Computed values

tetragonal CuSn2 (space group I4/mcm) by r2SCAN meta-GGA => enthalpy of formation 0.16 eV atom⁻¹
defect chalcopyrite ZnGa2Te4 (space group I-4) by GW (G0W0 from r2SCAN) => computed energy band gap 2.08 eV; vs experiment: band gap = 1.35 eV (defect chalcopyrite, 298 K, structure uncertain)
NdLuO2Br2 (space group P4/nmm) by r2SCAN meta-GGA => ρ_calc 6.58 g/cm3, formation energy with respect to competing phases 30 meV atom⁻¹
YCuS2 (space group Pnma) by r2SCAN meta-GGA => total magnetic moment per atom 0.00 μB per atom
NaCuIn2S4 (space group I-4) by r2SCAN meta-GGA => total magnetic moment per atom 0.00 μB per atom
orthorhombic AgCdVO4 (space group Fdd2) by TASK => computed TASK lowest direct band gap minus fundamental band gap 0.00 eV
orthorhombic V3Mo3P2 (space group I222) by r2SCAN meta-GGA => square root of the Fermi-surface average of v_F² 2.08 10⁵ m/s
OF2 (space group Aea2), no spin by r2SCAN+rVV10 => enthalpy of formation -0.02 eV atom⁻¹
Dy2Sc3S6 (space group C2/m) by r2SCAN meta-GGA => G 55 GPa, modulus of elasticity in tension 135 GPa
monoclinic ThTe2I2 (space group C2/m) by r2SCAN+D4 => enthalpy of formation -1.18 eV atom⁻¹
Ti2PH2 (space group P-3m1) by isotropic Eliashberg theory in PBEsol => isotropic Migdal–Eliashberg critical temperature 0.0 K
monoclinic Na2HgSnS4 (space group Pc) by r2SCAN+rVV10 => computed lowest direct bandgap 2.09 eV
hexagonal ZrPtP (space group P6_3/mmc) by DFT (PBEsol) => average volume per atom 16.7 Å³/atom
trigonal Cs8Hf4AsF21 (space group P321) by r2SCAN meta-GGA => computed lowest direct bandgap 2.32 eV
Pb(HCO2)2 (space group Imm2) by r2SCAN meta-GGA (remark: without LO-TO splitting) => highest-frequency Γ mode without LO–TO splitting 2978 cm^-1
Ag2CuSbS4 (space group Pmn21) by r2SCAN meta-GGA => total magnetic moment per atom 0.00 μB per atom
tetragonal Ra2GaPN4 (space group I-4) by r2SCAN meta-GGA => ρ_calc 8.06 g/cm3, formation energy with respect to competing phases 66 meV atom⁻¹, cohesive energy of the solid 4.31 eV atom⁻¹
orthorhombic Pt2Ge6Ir2S7 (space group Cmc2_1) by r2SCAN meta-GGA => ρ_calc 7.86 g/cm3, formation energy with respect to competing phases 22 meV atom⁻¹, cohesive energy of the solid 4.66 eV atom⁻¹
KCO3 (space group C2) by r2SCAN meta-GGA => ρ_calc 2.11 g/cm3, cohesive energy of the solid 4.93 eV atom⁻¹
tetragonal La4Th (space group I4/m) by r2SCAN meta-GGA => ρ_calc 7.36 g/cm3, cohesive energy of the solid 4.30 eV atom⁻¹, D(EF) 1.629 per eV per atom
hexagonal Sc2NbVN4 (space group P-6m2) by HSE06 hybrid DFT => computed lowest direct bandgap 0.53 eV
NaBeF3 (space group P21) by r2SCAN+rVV10 => εs 6.0
tetragonal NaBi (space group P4/mmm) by r2SCAN meta-GGA => ρ_calc 6.82 g/cm3, formation energy with respect to competing phases -45 meV atom⁻¹, cohesive energy of the solid 2.07 eV atom⁻¹, D(EF) 0.33 per eV per atom; vs experiment: density = 6.65 g/cm³ (X-ray)
trigonal KSbF6 (space group P312) by DFT (PBEsol) => enthalpy of formation -2.56 eV atom⁻¹